First-principles data

tetragonal NbSe4 in P4/mcc, (100)-oriented surface, 5.9 Å film | GGA-PBEsol (remark: doubtful) | density of states within about 0.2 eV of the Fermi level 0.376 states/eV per atom
cubic PdZn3 in Pm-3m, (111)-oriented surface, 6.6 Å film | LDA (remark: doubtful) | density of states within about 0.2 eV of the Fermi level 0.414 states/eV per atom
monoclinic SrCa4Au2 in P21/m, (001)-oriented surface, 8.1 Å film | r²SCAN | density of states within about 0.2 eV of the Fermi level 0.654 states/eV per atom
tetragonal Y2Pt2Bi in P4/mbm, (100)-oriented surface, 15.8 Å film | AM05 (remark: doubtful) | density of states within about 0.2 eV of the Fermi level 0.429 states/eV per atom
RbMnP in P4/nmm, (100) surface, 13.4 Å film | GGA-PBEsol | density of states within about 0.2 eV of the Fermi level 0.687 states/eV per atom | spin polarisation near the Fermi level -24.87 % | largest spin moment on one atom 2.532 μB
AuBi2As, slab model of the (11-20) surface, about 10 Å thick (on the ordered crystal's own axes), with Cu for the outermost Au | GGA-PBEsol (remark: doubtful) | density of states within about 0.2 eV of the Fermi level 0.465 states/eV per atom
orthorhombic NbWMo4 in Cmm2, (010)-oriented surface, 11.2 Å film | HSE | density of states within about 0.2 eV of the Fermi level 0.532 states/eV per atom
Li2AuSn2 in I41/amd, (001) surface, 4.9 Å film | r²SCAN (remark: doubtful) | density of states within about 0.2 eV of the Fermi level 0.589 states/eV per atom
tetragonal Co3Pt5 in P4/mmm, (110)-oriented surface, 3.8 Å film | BEEF-vdW | density of states within about 0.2 eV of the Fermi level 1.353 states/eV per atom | spin polarisation near the Fermi level -58.94 % | largest spin moment on one atom 2.082 μB
RuAgCu2, slab model of the (11-20) surface, about 8 Å thick, with Rh for the outermost Ag | HSE | density of states within about 0.2 eV of the Fermi level 0.486 states/eV per atom
cubic BaPdGe in P213, (001)-oriented surface, 10.1 Å film | r2SCAN+D3(BJ) | density of states within about 0.2 eV of the Fermi level 0.615 states/eV per atom
hexagonal Ti3Ni3Ge2Si in P-62m, (10-10)-oriented surface, 21.3 Å film | r²SCAN | density of states within about 0.2 eV of the Fermi level 0.710 states/eV per atom